Computed values

## SrRh2P2 [I4/mmm]
r²SCAN+rVV10 results
volume: 18.3 Å³ per atom

## ordered In0.75Al0.25P [P-4m2]
PET-OMAD-S (machine-learned potential) results
incompressibility: 70 GPa

## LuScP2O8 [I-4m2]
PET-OMAD-S (machine-learned potential) results
transverse elastic wave velocity in the polycrystal: 3.836 km s⁻¹
θ_D^el: 572.9 K

## vacancy-ordered double perovskite Cs2SnBr6 [Fm-3m]
PET-OMat-S (machine-learned potential) results
volume: 39.8 Å³ per atom

## K2CdCl4 [I4/mmm]
PBEsol results
volume: 29.5 Å³ per atom

## alpha2-Ti3Al
PBEsol results
remark: without LO-TO splitting
highest phonon wavenumber at q = 0 (without LO–TO splitting): 323 1/cm

## γ-MoC [P-6m2]
r²SCAN results
phonon-limited in-plane resistivity ρ_ab at 300 K: 7.832 micro-ohm cm
phonon-limited resistivity along the c axis at 300 K: 10.11 micro-ohm cm
λ_e-ph: 0.182
electronic MFP λ_e (T = 300 K): 22.64 nm
observed: MoC (hexagonal): resistivity = 50 μΩ cm; MoC (phase not stated): electron–phonon coupling constant = 0.67

## CaPt5 [P6/mmm]
r²SCAN results
remark: doubtful
phonon-limited resistivity along the c axis at 300 K: 13.15 micro-ohm cm